| crystal | symmetry | case | theory | remark | result |
|---|---|---|---|---|---|
| Al₄Ag₃ | I4/mmm, tetragonal | gold at the silver position (Au_Ag) (next to 12 Ag), 1/15 substitution | MACE-MPA-0 (machine-learned potential) | - | substitution energy -0.13 eV |
| Cs₂HF | R3̄m, rhombohedral | (112̄0) slab, d_slab = 4.3 Å | PBEsol | - | distance between the film's outermost nuclei 2.131 Å; shortest distance between two atoms 2.719 Å |
| TiSSe | P3m1, trigonal | two-dimensional crystal, 1 ML | optB88-vdW | - | work function 5.54 eV |
| NiPtCo | P3m1, trigonal | (112̄0) slab, d_slab = 5.2 Å | MACE-MPA-0 (machine-learned potential) | - | surface energy 2.05 J/m² |
| Ge2Si5C | Pm | neutral C vacancy, 32-atom cell | PBE | - | density of states within about 0.4 eV of the Fermi level 0.170 states/eV per atom |
| InC | P6₃/mmc, hexagonal | (0001) slab, d_slab = 10.0 Å | r²SCAN | doubtful: it includes the strain energy of another functional's geometry | surface energy 0.50 J/m² |
| GaInN₂ | R3m, rhombohedral | lead at the gallium position (Pb_Ga), 1/7 substitution | PBE | - | substitution energy 2.56 eV |
| CaCu5-type Cu₅Y | - | neutral vacant yttrium site (Va_Y), 36-site supercell, μ_Cu at the Cu-rich limit | PBEsol | - | formation energy 2.19 eV |